{"compound": "UAl3", "space_group": "Pm-3m", "system": "Sn substituting for Al, 1 in 24", "method": "mBEEF", "remark": "not the ground state; doubtful", "total spin magnetic moment of the cell [Bohr magnetons]": 19.75}
{"compound": "reidite (zirconium(IV) silicate)", "space_group": "#88", "system": "lithium substitutional on silicon (LiSi), site fraction 1/4", "method": "PBEsol", "total spin magnetic moment of the cell [Bohr magnetons]": 3, "maximum local spin moment [Bohr magnetons]": 0.432}
{"compound": "rhombohedral ScCd3InO6", "space_group": "#160", "system": "lead substitutional on indium (PbIn), site fraction 1/4", "method": "r2SCAN+rVV10", "remark": "doubtful: the moment doesn't fit the electron count, so bands are partly filled on this k-mesh", "total spin magnetic moment of the cell [Bohr magnetons]": 0.556, "maximum local spin moment [Bohr magnetons]": 0.086}
{"compound": "4H-germanium", "space_group": "#194", "system": "substitutional chromium (CrGe) (site 2 of 2), site fraction 1/32", "method": "PBEsol", "remark": "doubtful: the moment doesn't fit the electron count, so bands are partly filled on this k-mesh", "total spin magnetic moment of the cell [Bohr magnetons]": 2.263, "maximum local spin moment [Bohr magnetons]": 2.533}
{"compound": "orthorhombic gallium orthovanadate (GaVO4)", "space_group": "#30", "system": "silicon substitutional on gallium (Si(Ga)), 12.5% Si substitution", "method": "PBEsol", "total spin magnetic moment of the cell [Bohr magnetons]": 1, "maximum local spin moment [Bohr magnetons]": 0.137}
{"compound": "trigonal Pb6S5Se", "space_group": "#164", "system": "nitrogen substitutional on sulfur (NS) (site 2 of 3), site fraction 1/15", "method": "optB86b-vdW", "remark": "doubtful: the moment doesn't fit the electron count, so bands are partly filled on this k-mesh", "total spin magnetic moment of the cell [Bohr magnetons]": 0.503, "maximum local spin moment [Bohr magnetons]": 0.043}
{"compound": "hexagonal KHBr2", "space_group": "#194", "system": "neutral missing bromine atom (VBr), 32-atom supercell", "method": "WC", "total spin magnetic moment of the cell [Bohr magnetons]": 1, "maximum local spin moment [Bohr magnetons]": 0.694}
{"compound": "tetragonal CrPd2Au", "space_group": "#123", "system": "nickel substitutional on chromium (NiCr), site fraction 1/8", "method": "r2SCAN+rVV10", "total spin magnetic moment of the cell [Bohr magnetons]": 27.02, "maximum local spin moment [Bohr magnetons]": 3.663}
{"compound": "orthorhombic zirconium tungstate (ZrW2O8)", "space_group": "#31", "system": "tantalum substitutional on zirconium (TaZr), site fraction 1/4", "method": "r²SCAN", "remark": "doubtful: the moment doesn't fit the electron count, so bands are partly filled on this k-mesh", "total spin magnetic moment of the cell [Bohr magnetons]": 0.750, "maximum local spin moment [Bohr magnetons]": 0.191}
{"compound": "triclinic Hg7Se2Te5", "space_group": "#1", "system": "vanadium substitutional on mercury (site 5 of 7), site fraction 1/14", "method": "BEEF-vdW", "remark": "doubtful: the moment doesn't fit the electron count, so bands are partly filled on this k-mesh", "total spin magnetic moment of the cell [Bohr magnetons]": 2.777, "maximum local spin moment [Bohr magnetons]": 2.331}
{"compound": "wolframite-type NiMoO4", "space_group": "P2/c", "system": "Hf substituting for Ni, 1 in 4", "method": "TM", "remark": "not the ground state", "total spin magnetic moment of the cell [Bohr magnetons]": 4, "maximum local spin moment [Bohr magnetons]": 1.456}
{"compound": "rhombohedral cadmium monoxide (CdO)", "space_group": "#160", "system": "nitrogen substitutional on oxygen (NO) (site 1 of 3), site fraction 1/12", "method": "r2SCAN+D3(BJ)", "total spin magnetic moment of the cell [Bohr magnetons]": 1.031, "maximum local spin moment [Bohr magnetons]": 0.610}
{"compound": "rhombohedral MnZn2WO6", "space_group": "#146", "system": "bismuth substitutional on manganese (BiMn), site fraction 1/4", "method": "vdW-DF", "remark": "not the ground state", "total spin magnetic moment of the cell [Bohr magnetons]": 14.04, "maximum local spin moment [Bohr magnetons]": 4.425}
{"compound": "Sc3CoCu2", "space_group": "P4/mmm", "system": "Ti substituting for Sc (14-fold site), 1 in 12", "method": "PBEsol", "remark": "doubtful", "total spin magnetic moment of the cell [Bohr magnetons]": 0.494, "maximum local spin moment [Bohr magnetons]": 0.226}
{"compound": "orthorhombic Cd6SSe2Te3", "space_group": "#21", "system": "antimony substitutional on selenium (SbSe), site fraction 1/4", "method": "HSE06", "remark": "doubtful", "total spin magnetic moment of the cell [Bohr magnetons]": 1}
{"compound": "wurtzite-stannite MgCu2SiS4", "system": "tantalum substitutional on copper (TaCu), site fraction 1/8", "method": "LDA", "total spin magnetic moment of the cell [Bohr magnetons]": 1.921, "maximum local spin moment [Bohr magnetons]": 0.778}